First-principles data

According to PBEsol, the jump of one solute Si atom into a neighboring Ru vacancy in Ru (P63/mmc) (2.64 Å jump with fractional vector 0.33, 0.67, 0.5) (remark: not checked against measurements) has a migration energy Em of 0.65 eV.
At the CCSD(T)//ωB97X-D3(BJ) level, the gas-phase EI fragmentation NbFCl₃ + e⁻ → [NbFCl₂]⁺ + Cl + 2e⁻ (remark: not checked against measurements) shows a 0 K thermochemical threshold energy of 12.20 eV.